Calculated properties

Q: What does LAK on r2SCAN geometries give for an O atom (bonded to 3 In and 1 Ga; 2.95 Å from the defect) at an O vacancy holding one H (charge +1; as H on metal; the missing O was bonded to 3 In and 1 Ga; nearest metals Ga at 1.8 Å, In at 2.2 Å, In at 2.5 Å, In at 2.8 Å and In at 3.6 Å) in amorphous In-Ga-Zn oxide (In:Ga:Zn = 10:1:1) (remark: such values missed their lab check; a learned potential made the glass; the structure isn't a minimum in HSE06)?
A: The ¹⁷O quadrupolar coupling constant C_Q is -2.58 MHz.

Q: What does ωB97M-V/C-PCM//B3LYP-D4 give for the cleavage of the Si–H bond in SiH2(SiH3)-H (Si cluster model) by aqueous NH2O⁻ (explicit solvation by 3 further H2O, 1 mol dm⁻³ etchant, by an associative mechanism) (remark: this method missed its lab check)?
A: The Gibbs free energy of association of the separated reactants into the reactant complex at 25 °C is 20.8 kJ/mol, the ΔG‡(TS1) vs. separated reactants (Si–O formation, 25 °C) is 38.1 kJ/mol, the ΔG of the adduct intermediate with respect to the separate reactants at 25 °C is 3.6 kJ/mol, the Gibbs energy change from the separated reactants to transition state 2 (Si–H bond scission accompanied by hydrogen transfer) at 25 °C is 62.8 kJ/mol and the Gibbs energy ΔG of the post-reactive complex relative to the reactants at infinite separation (25 °C) is -62.0 kJ/mol.

Q: What does r²SCAN give for Li on Ti's site in amorphous Ru50Ti50 (mean over sites) (remark: not checked against measurements; a learned potential made the glass; only 1 site gave a value; sites were chosen for an easy hop of the host's atom)?
A: The binding energy to a neighboring Ti vacancy (positive = attractive) is -0.09 eV and the energy barrier for hopping into an adjacent Ti vacancy is 0.58 eV.

Q: What does PBEsol on HSE06 geometries give for W_Hf–Ga_Hf in HZO [Pc, monoclinic] (polar orthorhombic phase, Hf and Zr in alternate (001) planes, charge -1, spin 1, about C1 symmetry, nucleus: Zr with 7 O at 2.02 to 2.31 Å, 3.41 Å from the atom with the most spin) (remark: hardly checked against measurements for such a metal; the isotropic part lacks core polarization)?
A: The b(⁹¹Zr) (axial hf coupling, A∥ = a + 2b) is 0.21 MHz.

Q: What does binary-encounter-Bethe (BEB) theory on G0W0 levels//ωB97X-D3(BJ) give for gaseous ZnMe(iBu) (name: isobutyl(methyl)zinc) (remark: not checked against measurements)?
A: The 10 eV total electron ionisation (EI) cross-section is 0.160 Å², the 12 eV total electron ionisation (EI) cross-section is 0.650 Å², the 15 eV total electron ionisation (EI) cross-section is 2.55 Å², the 20 eV total electron ionisation (EI) cross-section is 6.54 Å², the 30 eV total electron ionisation (EI) cross-section is 12.3 Å² and the 50 eV total electron ionisation (EI) cross-section is 17.0 Å².

Task: estimate the r2SCAN+rVV10 result for the etch step *OH + *OH → *O + H2O(g) (H2O forming from OH and a neighbouring OH; once the site has reacted with 2 HCl) on pristine tetragonal SrTiO3(001) with TiO2 termination (surface area of 1.21 nm² per cell) (remark: not checked against measurements; the initial surface may have a lower form).
Answer: reaction barrier 0.88 eV and reverse reaction barrier with the products still adsorbed 0.14 eV

Task: estimate the rev-vdW-DF2 result for an ordered monolayer of the alcohol C10H5F17O (R-OH → RO* + ½ H2, R = 1H,1H,2H,2H-perfluorodecyl) on clean Mo(110) (remark: this kind of calculation missed its lab check).
Answer: grafting density giving the lowest per-molecule energy (of 2.38, 2.86 and 3.58) 2.86 molecules/nm²

Task: estimate the rev-vdW-DF2 result for Al(N(CH3)2)2(iPr-amd) adsorbed on Al/Cu-terminated θ-CuAl2(101) (iPr-amd: N,N'-diisopropylacetamidinate) (remark: this method missed its lab check).
Answer: adsorption energy E_ads (negative = bound) -1.98 eV and formation energy referenced to solid Al and gas-phase CH4, NH3 and H2 6.80 eV

Q: What does optB88-vdW//rev-vdW-DF2 give for SiH2I adsorbed at 1.3 iPr-amd nm⁻² precoverage on the Si-terminated CoSi2(111) surface (1.49 nm² cell, iPr-amd: N,N'-diisopropylacetamidinate) (remark: the same calculation in rev-vdW-DF2 missed its lab check on clean surfaces)?
A: The energy of formation from SiH4(g), HI(g) and H2(g) is -1.74 eV.

Task: estimate the r2SCAN+rVV10 result for a Pca2_1 Hf0.5Zr0.5O2(001) ferroelectric capacitor with Si-terminated CoSi2(001) electrodes under short-circuit boundary conditions (8 cation planes thick, ordered alloy, fluorite-type CoSi2 strained to fit the film, abrupt single-domain model, polarization counted from cubic fluorite, with 1/2 N added for each outermost cation at its top interface, polarized toward the top interface, at the interface that the polarization points away from) (remark: not checked against measurements; the electrode is strained by up to 5.1%).
Answer: area-normalised count of contacts from film hafnium to electrode silicon 11.4 per nm², minimum d(Hf–Si) across the interface (film Hf, electrode Si) 3.20 angstrom and average length of interfacial contacts between Hf atoms of the film and Si atoms of the electrode 3.31 angstrom

Task: estimate the ωB97M-V//r2SCAN+rVV10 result for the reaction Al(tfac)2* + F* + Htfac(g) → Al(tfac)3* + HF(g) (tfac = trifluoroacetylacetonate) at a top Al atom (originally bonded to 6 F) on six-coordinate site of α-AlF3(01-12) (surface area of 1.92 nm² per cell) (remark: not checked against measurements; a state may be metastable).
Answer: energy change on ligand uptake 1.77 eV

Task: estimate the HSE06 result for As on N's site next to Mn on Ga's site in wurtzite GaN [P63mc] (charge +2, spin 1, about C3v symmetry, nucleus: Ga with 4 N at 1.93 to 2.03 Å, 3.26 Å from the atom with the most spin, mean of 6 alike) (remark: the isotropic part lacks core polarization).
Answer: smallest-magnitude principal value of the ⁶⁹Ga hyperfine tensor 28.5 MHz, ⁶⁹Ga A-tensor eigenvalue of intermediate magnitude 28.6 MHz and principal value of A(⁶⁹Ga) with the greatest magnitude 31.5 MHz

Task: estimate the ωB97X-D3(BJ) result for the ligand redistribution MoH2Cl3(g) + SiH4(g) → MoH3Cl2(g) + SiH3Cl(g).
Answer: bond length r(Mo–Cl) (reactant 1, reacting bond) 2.25 angstrom, BO_Mayer(Mo–Cl) of the reacting bond in reactant 1 1.08, Hirshfeld partial charge on the Mo atom of the first reactant 0.56 e, d(Si–H) of the reacting bond in the second reactant 1.48 angstrom, Mayer bond index for the Si-H bond that reacts in the second reactant 0.96 and Hirshfeld charge at the Si center of the second reactant 0.29 e

Q: What does LDA give for a coherent, periodic (110) multilayer of perovskite-phase SrTiO3 and SrHfO3 (cation planes per layer: 3 and 1, stress: zero, space group: P21, axes: pseudocubic with a ≤ b) (remark: not checked against measurements; omits the quantum motion that keeps real SrTiO3 non-polar)?
A: The site-averaged Ti polar displacement δa is 0.000 angstrom, the mean polar off-centring of titanium along the b axis is 0.000 angstrom and the average polar shift of Ti in the c direction is 0.100 angstrom.

Task: estimate the r2SCAN-D4/SMD//B3LYP-D4 result for the aqueous cleavage of the Ga-O bond of Ga(OH)2(H2O)-OSn(OH)3 (a cluster model of an oxide of In, Ga, Zn or Sn, such as IGZO or ITO) by HF2⁻ (plus 3 explicit H2O, etchant conc. 1 M, route beginning with attachment of the incoming group to the metal) (remark: this method missed its lab check; the change with temperature is unreliable; the metal has fewer neighbors than in many solids, so may react far more easily than its film; the metal may hold too few waters; ωB97M-V's barriers on metals are below measured ones; forms with a further bridge, which can be much lower, were left out).
Answer: log₁₀(k_TST/s⁻¹) per bond (80 °C, [etchant] = 1 M) 7.1

Q: What does r2SCAN on r2SCAN+rVV10 geometries give for the reaction Ge-Se + H2S → Ge-SH + H-Se of one molecule with one Ge-Se bond in vitreous GeSe2 (scissile bond of 2.38 Å chosen to give a low-energy product, attacked Ge center 4-fold coordinated by Se, departing Se 2-fold by Ge with a bond angle of 81°) (remark: not checked against measurements; a learned potential made the glass)?
A: The pre-reaction complex (PRC) formation energy from the free gas molecule and the empty glass host is -0.12 eV.